DFT results

Task: estimate the r2SCAN+rVV10 result for tetragonal Ti2MoSn intermetallic [#131].
Answer: volume per atom 17 Å3/atom

Task: estimate the rVV10 result for triclinic C8H8O2Te2 [#2] (at 1.5 GPa).
Answer: volume per atom 11 Å3/atom

Task: estimate the PBEsol result for monoclinic ZrTaFe7 intermetallic [#8].
Answer: volume per atom 13 Å3/atom

Q: What does PBEsol give for orthorhombic ScTaO4 (scandium tantalum oxide) [#65] (+1% uniaxial strain along [010])?
A: The volume per atom is 12 Å3/atom.

Task: estimate the TM result for orthorhombic Ta2RhPt intermetallic [#65].
Answer: volume per atom 16 Å3/atom

Q: What does PBEsol give for tetragonal Sc4In3N7 (scandium indium nitride) [#139] (+1% biaxial strain in the (001) plane)?
A: The volume per atom is 12 Å3/atom.

Q: What does r2SCAN+D3(BJ) give for triclinic C4H20Cl6Ir2O6 [#2] (+0.8% biaxial strain in the (001) plane)?
A: The volume per atom is 11 Å3/atom.

Task: estimate the HSE06 result for trigonal Mg3Hg3Se2Te4 [#156].
Answer: volume per atom 32 Å3/atom

Task: estimate the r2SCAN+rVV10 result for rhombohedral InSbS2 [#160].
Answer: volume per atom 26 Å3/atom

Q: What does r2SCAN+rVV10 give for Mo2SSe3 [Cm]?
A: The volume per atom is 21 Å3/atom.

Q: What does HSE06 give for monoclinic RbLiH2Br2Cl2 [#5] (-1.2% uniaxial strain along [010])?
A: The volume per atom is 27 Å3/atom.

Task: estimate the TM result for hexagonal Ta6FeBi2 intermetallic [#189].
Answer: volume per atom 19 Å3/atom

Q: What does PBEsol give for monoclinic Sr2SnH8 (strontium tin hydride) [#12] (-1% biaxial strain in the (001) plane)?
A: The volume per atom is 14 Å3/atom.

Q: What does HSE06 give for Cu6InGe [P4/mmm]?
A: The volume per atom is 13 Å3/atom.

Q: What does r2SCAN+D3(BJ) give for Zr2PtS4Se2 [Cm]?
A: The volume per atom is 22 Å3/atom.

Q: What does BEEF-vdW give for tetragonal NiCu4Al2 intermetallic [#107]?
A: The volume per atom is 13 Å3/atom.

Task: estimate the r2SCAN+SOC result for Sr2Cu2Al [R-3m] (+2.4% biaxial strain in the (0001) plane).
Answer: volume per atom 31 Å3/atom

Task: estimate the HSE06 result for rhombohedral PbVF6 (lead vanadium fluoride) [#166].
Answer: volume per atom 13 Å3/atom

Task: estimate the PET-OMat-S (machine-learned potential) result for CoPtNi6 [P-6m2].
Answer: volume per atom 12 Å3/atom

Task: estimate the GFN1-xTB (tight binding) result for CSi7 [P-4m2] (-1.5% uniaxial strain along [110]).
Answer: volume per atom 19 Å3/atom

Task: estimate the optB88-vdW result for Ti2PSb [P63/mmc].
Answer: volume per atom 18 Å3/atom

Task: estimate the rev-vdW-DF2 result for trigonal WSnS2Se2 [#156].
Answer: volume per atom 22 Å3/atom

Task: estimate the PBEsol result for tetragonal Na4TaNb3N8 (sodium tantalum niobium nitride) [#81].
Answer: volume per atom 15 Å3/atom

Q: What does PET-OMat-S (machine-learned potential) give for orthorhombic La2Co2NiPt intermetallic [#51] (Pmma order with 100% unlike pairs)?
A: The volume per atom is 20 Å3/atom.

Task: estimate the PBEsol result for rhombohedral CoPtAl6 intermetallic [#160].
Answer: volume per atom 15 Å3/atom

Q: What does PET-OMat-S (machine-learned potential) give for Heusler NbCo2Al [#225] (at 2 GPa)?
A: The volume per atom is 13 Å3/atom.

Q: What does HSE06 give for Sc3Cu4 [I4/mmm]?
A: The volume per atom is 17 Å3/atom.

Q: What does HSE06 give for hexagonal NbFe6Ge4Si2 [#191] (remark: doubtful: this method may have relaxed the cell to another structure than the given one)?
A: The volume per atom is 14 Å3/atom.

Task: estimate the PET-OMat-S (machine-learned potential) result for rhombohedral FeCuO3 (iron copper oxide) [#148].
Answer: volume per atom 10 Å3/atom

Q: What does PET-OMat-S (machine-learned potential) give for rhombohedral CoIn2TiO6 (cobalt indium titanium oxide) [#146] (+1.5% biaxial strain in the (0001) plane)?
A: The volume per atom is 12 Å3/atom.

Task: estimate the r2SCAN+D3(BJ) result for triclinic C10H8ClP3 [#2].
Answer: volume per atom 13 Å3/atom

Task: estimate the PBE+U result for Eu3Si6N4O9 [P3].
Answer: volume per atom 14 Å3/atom